compound & symmetry & system & method & remark & result \\
\hline
carbon-depositing step CCHCHCHC* → CHCHCHC* + C* on the (111) face of iridium & - & - & rev-vdW-DF2 & not checked against measurements & reaction energy (each species adsorbed separately) 0.59 eV \\
low quartz (SiO$_2$) & - & Pt interstitial, charge 0, atom: O with 2 Si at 1.67 to 1.68 Å and 1 Pt at 2.07 Å, 2.1 Å from the defect & PBEsol ΔSCF on r²SCAN geometries & such values missed their lab check & core-level O 1s binding-energy shift (relative to the perfect crystal) 1.14 eV \\
interstitial C at the Σ9(221)[1-10] STGB in CsCl-type RuAl & - & solute concentration per unit boundary area: 3.75 nm⁻² & PBEsol + Landauer transport & the same calculation in r2SCAN missed its lab check on pure metals' clean boundaries; the solute changed the boundary's structure; may not be converged & specific resistance added to the clean boundary's 0.627 fΩ m²; specific resistance 1.45 fΩ m²; mean electron reflection probability 66.6 %; Landauer conductance per area 0.4606 ×10¹⁵ S/m² \\
an isolated pair of neutral O and Hf atoms & - & lowest electronic state found, spin-unrestricted & scalar-relativistic r²SCAN & - & expectation value of S² (0.2 Å apart) 0.00; expectation value of S² (0.25 Å apart) 0.00; expectation value of S² (0.3 Å apart) 0.00; expectation value of S² (0.35 Å apart) 0.00; expectation value of S² (0.4 Å apart) 2.00; expectation value of S² (0.45 Å apart) 2.00 \\
vapor-phase HfCl$_2$(OH)$_2$ splitting into neutral HfCl$_2$(OH) and OH fragments & - & - & CCSD(T)//ωB97X-D3(BJ) & not checked against measurements & bond dissociation energy at 0 K 5.76 eV \\
fluorine substituting for oxygen in amorphous Ga$_2$O$_3$ & - & O site with original O–Ga bond lengths of 1.86, 1.94, 2.05 and 2.08 Å, E$_F$ at the CBM, referenced to ½F$_2$ and ½O$_2$ & HSE06 & a learned potential made the glass; not checked against measurements; one site in one model; the ion has left its site, so it's more like an interstitial near a neutral vacancy & formation energy (charge -1) 0.42 eV \\
4H-SiC & P6$_3$mc & N interstitial paired with a native C interstitial, 4H polytype, charge -1, C1 symmetry, local vibrational mode: the 2nd highest of 7, shared by the defect's N and C & r2SCAN & - & harmonic wavenumber 1253 cm-1; harmonic wavenumber (¹⁵N in place of ¹⁴N at the defect's N) 1239 cm-1; harmonic wavenumber (¹³C in place of ¹²C at the defect's C) 1230 cm-1 \\
amorphous HfO$_2$ on an amorphous In$_2$O$_3$ substrate & - & Hf atom (bonded to 6 O at 1.94 to 2.49 Å; 3.0 Å from the defect's centre; 0.6 Å into the amorphous HfO2 from the interface) at an O vacancy with added 2 H (charge +4; 2.1 Å into the amorphous In2O3 from the interface) in a stack & HSE06 ΔSCF & atoms' shifts narrowly missed their lab check; one small model of the interface; the passivant doesn't stay bonded at the defect; the frozen core made Hf's shifts 21% too large in test molecules & core-level Hf 4f binding-energy shift (relative to the mean line inside the amorphous HfO2 without the defect) 0.95 eV \\